Simulation summary

Compound & Space group & System & Functional & Remark & Result \\
\hline
Ca$_{3}$BaS$_{4}$ & P4/mmm & - & CAM-B3LYP+SOC & - & lowest optical phonon at the zone centre (negative if imaginary) 64.40 cm⁻¹ \\
ScGe & Cmcm & +1.5% shear strain between [001] and [100] & PBEsol & without LO-TO splitting & highest zone-center phonon 272 cm-1 \\